DFT results

LiBiTe2 [I41/amd] by DFT (r2SCAN) => mh* along the heaviest direction 0.41 m_e, energy separation between the highest and second-highest valence bands at the VBM k-point 0.49 eV, minimum energy separation to the next conduction band for states near the CBM 0.03 eV, smallest separation ΔE_min to the next band for near-edge hole states 0.00 eV, r2SCAN n-type Fermi surface complexity factor Nv*K* 22.9
γ-gallium selenide by DFT (r2SCAN) => mh* along the heaviest direction 2.35 m_e, m*_DOS,h 1.18 m_e, energy separation between the highest and second-highest valence bands at the VBM k-point 1.14 eV, smallest separation ΔE_min to the next band for near-edge hole states 1.06 eV; vs measured: GaSe (phase not stated): hole mass 0.5 m_e (density-of-states, approximate value, p-type, Hall constant)
stannite Cu2ZnSiTe4 by DFT (r2SCAN) => mh* along the heaviest direction 0.44 m_e, m*_DOS,h 0.98 m_e, energy separation between the highest and second-highest valence bands at the VBM k-point 0.00 eV, smallest separation ΔE_min to the next band for near-edge hole states 0.00 eV, electron Fermi surface complexity factor 2.0
K3Au3Bi2 [R-3m] by r2SCAN+rVV10 => mh* along the heaviest direction 0.57 m_e, energy separation between the highest and second-highest valence bands at the VBM k-point 0.00 eV, minimum energy separation to the next conduction band for states near the CBM 0.79 eV, smallest separation ΔE_min to the next band for near-edge hole states 0.00 eV, larger of the average electron and hole effective masses 0.50 m_e, electron vs. hole anisotropy contrast 14.7
NaAgSe [P4/nmm] by r2SCAN+rVV10 => mh* along the heaviest direction 1.52 m_e, energy separation between the highest and second-highest valence bands at the VBM k-point 0.00 eV, minimum energy separation to the next conduction band for states near the CBM 3.01 eV, smallest separation ΔE_min to the next band for near-edge hole states 0.00 eV, larger of the average electron and hole effective masses 0.64 m_e, electron vs. hole anisotropy contrast 1.9
Hg3Se2Cl2 [I213] by r2SCAN+rVV10 => mh* along the heaviest direction 2.02 m_e, energy separation between the highest and second-highest valence bands at the VBM k-point 0.09 eV, minimum energy separation to the next conduction band for states near the CBM 0.59 eV, smallest separation ΔE_min to the next band for near-edge hole states 0.00 eV
MgMn2As2 [P-3m1] by DFT (r2SCAN) => mh* along the heaviest direction 1.71 m_e, energy separation between the highest and second-highest valence bands at the VBM k-point 0.19 eV, minimum energy separation to the next conduction band for states near the CBM 0.08 eV, smallest separation ΔE_min to the next band for near-edge hole states 0.10 eV
Ge2Te3Br4 [P-3m1] by DFT (r2SCAN) (remark: or more) => mh* along the heaviest direction 50 m_e
SnGeO3 [R-3] by r2SCAN+rVV10 => mh* along the heaviest direction 0.65 m_e, energy separation between the highest and second-highest valence bands at the VBM k-point 2.45 eV, minimum energy separation to the next conduction band for states near the CBM 1.14 eV, smallest separation ΔE_min to the next band for near-edge hole states 2.28 eV, avg. intralayer hole eff. mass 0.65 m_e
Ga3AsS3 [Amm2] by DFT (r2SCAN) => mh* along the heaviest direction 44.66 m_e, energy separation between the highest and second-highest valence bands at the VBM k-point 0.26 eV, minimum energy separation to the next conduction band for states near the CBM 0.09 eV, smallest separation ΔE_min to the next band for near-edge hole states 0.26 eV, larger of the average electron and hole effective masses 1.23 m_e
NaPbAs [P63mc] by DFT (r2SCAN) => mh* along the heaviest direction 1.92 m_e, m*_DOS,h 2.34 m_e, energy separation between the highest and second-highest valence bands at the VBM k-point 0.71 eV, smallest separation ΔE_min to the next band for near-edge hole states 0.31 eV, hole Fermi surface complexity factor 12.2
CALYO [Cmcm] by DFT (r2SCAN) (remark: or more) => mh* along the heaviest direction 50 m_e
TlBO3 [R-3c] by DFT (r2SCAN) => mh* along the heaviest direction 2.36 m_e, energy separation between the highest and second-highest valence bands at the VBM k-point 0.78 eV, minimum vertical separation between the two lowest conduction bands near the CBM 3.28 eV, smallest separation ΔE_min to the next band for near-edge hole states 0.46 eV
Li3(OH)2I [Pmmn] by r2SCAN+D4 (remark: or more) => mh* along the heaviest direction 50 m_e
NaFeAs [P4/nmm] by DFT (r2SCAN) => mh* along the heaviest direction 13.14 m_e, energy separation between the highest and second-highest valence bands at the VBM k-point 0.83 eV, minimum energy separation to the next conduction band for states near the CBM 0.07 eV, smallest separation ΔE_min to the next band for near-edge hole states 0.65 eV
LiCa4Sb2N [I-4m2] by DFT (r2SCAN) => mh* along the heaviest direction 0.34 m_e, energy separation between the highest and second-highest valence bands at the VBM k-point 0.00 eV, minimum energy separation to the next conduction band for states near the CBM 0.30 eV, smallest separation ΔE_min to the next band for near-edge hole states 0.00 eV, energy separation between the CBM and the opposite-spin conduction band edge 0.00 eV, energy separation between the VBM and the opposite-spin valence band edge 0.00 eV